Relaxed structures from a DFT study of the reaction MoF6* → MoF5* + F* on Mo(110) precovered with 10.7 O per nm²

They can include metastable forms and reference structures, such as a clean host or a free molecule. Learned potentials proposed many of the starting structures, and made any amorphous part.

A slab (Mo64O12), relaxed in rev-vdW-DF2 with the first 32 atoms held:
76
Lattice="10.9074 0 0 -3.6358 10.2836 0 0 0 25" pbc="T T F"
Mo 0 0 6
Mo 2.727 0 6
Mo 5.454 0 6
Mo 8.181 0 6
Mo -0.909 2.571 6
Mo 1.818 2.571 6
Mo 4.545 2.571 6
Mo 7.272 2.571 6
Mo -1.818 5.142 6
Mo 0.909 5.142 6
Mo 3.636 5.142 6
Mo 6.363 5.142 6
Mo -2.727 7.713 6
Mo 0 7.713 6
Mo 2.727 7.713 6
Mo 5.454 7.713 6
Mo 0.909 1.285 8.226
Mo 3.636 1.285 8.226
Mo 6.363 1.285 8.226
Mo 9.089 1.285 8.226
Mo 0 3.856 8.226
Mo 2.727 3.856 8.226
Mo 5.454 3.856 8.226
Mo 8.181 3.856 8.226
Mo -0.909 6.427 8.226
Mo 1.818 6.427 8.226
Mo 4.545 6.427 8.226
Mo 7.272 6.427 8.226
Mo -1.818 8.998 8.226
Mo 0.909 8.998 8.226
Mo 3.636 8.998 8.226
Mo 6.363 8.998 8.226
Mo 2.743 0.039 10.431
Mo 4.558 2.568 10.448
Mo 0.893 5.167 10.429
Mo 0.018 7.731 10.428
Mo -0.887 2.542 10.489
Mo 7.288 2.518 10.472
Mo 1.792 2.6 10.525
Mo -1.782 5.12 10.464
Mo 3.636 5.118 10.466
Mo 6.404 5.081 10.471
Mo 5.498 7.644 10.489
Mo -2.674 7.695 10.465
Mo 2.725 7.683 10.469
Mo 4.554 10.212 10.459
Mo -3.605 10.269 10.523
Mo 1.832 10.277 10.475
Mo 2.696 3.975 12.598
Mo -1.603 9.207 12.637
Mo 9.086 0.914 12.686
Mo 6.405 1.202 12.739
Mo 3.653 1.377 12.673
Mo 8.261 3.503 12.689
Mo 5.47 3.787 12.74
Mo -0.019 4.139 12.691
Mo 7.438 6.062 12.704
Mo 4.691 6.371 12.663
Mo 1.884 6.526 12.653
Mo -0.885 6.715 12.673
Mo 6.582 8.708 12.742
Mo 3.755 8.896 12.718
Mo 0.991 9.083 12.663
Mo 0.712 1.56 12.931
O -0.872 2.58 13.702
O -1.742 5.139 13.681
O -2.646 7.724 13.676
O 2.146 0.557 13.822
O 10.456 0.068 13.879
O 4.911 0.365 13.888
O 6.817 2.826 13.923
O 3.911 3.064 13.879
O 5.947 5.414 13.903
O 5.083 7.936 13.892
O 2.262 8.047 13.886
O 7.679 0.22 13.957
